First-principles data

1. BeZnSn₂As₄ in I4̄, tetragonal, (100) surface, t_film = 14.3 Å: GGA-PBEsol surface energy γ 0.82 J/m2
2. Pt₂ZnGa₂ in P4/mbm, tetragonal, (100) surface, t_film = 13.9 Å: PET-OMat-S (machine-learned potential) surface energy γ 1.24 J/m2
3. potassium dithiomolybdate in C2/c, monoclinic, (001) surface, t_film = 4.1 Å: GGA-PBEsol surface energy γ 0.15 J/m2
4. Ti₂Ru₄PtAl₃ in R3m, rhombohedral, (112̄0) surface, t_film = 4.3 Å: vdW-DF2 (remark: doubtful: it includes the strain energy of another functional's geometry) surface energy γ 1.76 J/m2